| crystal | symmetry | case | method | remark | result |
|---|---|---|---|---|---|
| Cr5B2As | I4/mcm | - | r2SCAN | - | DOS at E_F 0.58 per eV per atom |
| Ba4PtAg2 | C2/m | - | r2SCAN | - | DOS at E_F 0.57 per eV per atom |
| pyrochlore Ho2Ru2O7 | - | - | r2SCAN | - | elastic stiffness C11 352 GPa; elastic stiffness C12 146 GPa; elastic stiffness C44 96.4 GPa |
| Sc2PdIn | P4/mmm | - | r2SCAN | - | reflectance (λ = 450 nm) 39 %; reflectance (λ = 550 nm) 46 %; reflectance (λ = 633 nm) 49 %; reflectance (λ = 650 nm) 50 % |
| KBe2VF8 | R-3 | - | r2SCAN+U | - | net magnetization 0.17 μB/atom |
| tetragonal platinum monosulfide | - | - | r2SCAN | - | m_h (∥ ab) 0.62 m_0; hole effective mass along c 2.8 m_0 |
| Th6Si2PTe3 | C2/m | - | r2SCAN+rVV10 | - | P 3p orbital occupancy per atom 3.5; occupied P 3p band centre relative to E_F -3.55 eV; Te 5s orbital occupancy per atom 1.6; occupied Te 5s band centre relative to E_F -12.31 eV; Te 5p orbital occupancy per atom 4.3; occupied Te 5p band centre relative to E_F -4.07 eV |
| Sc2Mg2AuHgZn2 | P-4m2 | - | r2SCAN | - | hyperbolic bandwidth 0.00 eV; interband ε_2 averaged over 800–2500 nm 37 |
| CaRu2AsP | I4mm | - | r2SCAN | - | ρλ product along the least favorable axis 23.5 ×10⁻¹⁶ Ω m² |
| Fe4Ta2O9 | Cc | - | r2SCAN+U | - | CBM effective mass 4.40 m_0 |
| Sr2Ir2Ga3 | C2/m | - | r2SCAN | - | elastic stiffness C11 107 GPa; elastic stiffness C12 53.6 GPa; elastic stiffness C13 44.1 GPa; elastic stiffness C22 147 GPa; elastic stiffness C23 88.9 GPa; elastic stiffness C33 146 GPa |
| TlBiO2 | C2/c | - | r2SCAN+rVV10 | - | shear elastic modulus 14.7 GPa; Young's modulus 37.2 GPa; Poisson's coefficient ν 0.27; ρ_calc 9.05 g/cm³; modulus of hydrostatic compression 20.9 GPa; universal anisotropy factor A_U 5.2 |
| Mg8Pd2Pt | Immm | - | r2SCAN | - | computed band gap with SOC 0.00 eV |
| Sc3TiTa3N8 | R-3m | - | r2SCAN | - | reflectance (λ = 450 nm) 29 %; reflectance (λ = 550 nm) 17 %; reflectance (λ = 633 nm) 52 %; reflectance (λ = 650 nm) 56 % |
| Na3MnCr3S8 | R-3m | - | r2SCAN | - | CBM effective mass 0.61 m_0 |
| AlCrAsO6 | P-31c | - | r2SCAN+U | - | Al 3p orbital occupancy per atom 0.6; occupied Al 3p band centre relative to E_F -4.63 eV; Cr 3d orbital occupancy per atom 4.0; occupied Cr 3d band centre relative to E_F -2.82 eV; As 4s orbital occupancy per atom 0.7; occupied As 4s band centre relative to E_F -10.04 eV |
| ordered Hg0.25Zn0.75S | Pmn21 | - | r2SCAN | - | elastic stiffness C44 24.4 GPa; elastic stiffness C55 24.5 GPa; elastic stiffness C66 27.4 GPa |
| ordered Cs1.5Rb0.5ZnGe | Pm | - | r2SCAN | - | electron effective mass in a direction tilted 14 degrees from the c axis 0.64 m_0; electron mass parallel to the b-axis 0.66 m_0; electron effective mass at 14° from the normal to the bc plane 0.75 m_0 |
| LaCuSi | I41md | - | r2SCAN | metallic, and in good metals electrons carry most of the heat | K/μ 2.13; longitudinal speed of sound 4.84 km/s; sound velocity v_T (shear mode) 2.60 km/s; average acoustic velocity 2.90 km/s; Debye temperature (Θ_D) 311 K; lower limit of lattice thermal conductivity 0.72 W/mK |
| Ca2Ni3Ge2 | Pmma | - | r2SCAN | - | elastic stiffness C44 32.4 GPa; elastic stiffness C55 61.7 GPa; elastic stiffness C66 54.3 GPa |
| RaCoF6 | P-1 | - | r2SCAN+U | - | hole eff. mass (4° from c) 4.2 m_0; hole eff. mass (13° from [110]) 34 m_0 |
| SiO2 (silicon dioxide) | R-3 | - | r2SCAN | - | density-of-states mass of conduction electrons 0.61 m_0; N_c at room temperature 1.2e+19 cm⁻³; CB1–CB2 separation 3.03 eV; m_h 8.7 m_0; hole density-of-states effective mass 9.4 m_0; hole effective density of states (Nv) at room temperature 7.2e+20 cm⁻³ |
| La2RhGa4Sn2 | I4/mmm | 119Sn Mössbauer spectrum | r2SCAN | - | δ(Sn) relative to CaSnO3 or SnO2 1.94 mm/s; Sn quadrupole splitting -0.01 mm/s |
| Ti5Ni4P4 | I4/m | - | r2SCAN | - | ε_2 at 0.5 eV excluding the intraband (Drude) term 69; ε_2 at 0.75 eV excluding the intraband (Drude) term 42; ε_2 at 1 eV excluding the intraband (Drude) term 33; ε_2 at 1.25 eV excluding the intraband (Drude) term 29; ε_2 at 1.5 eV excluding the intraband (Drude) term 22; ε_2 at 2 eV excluding the intraband (Drude) term 17 |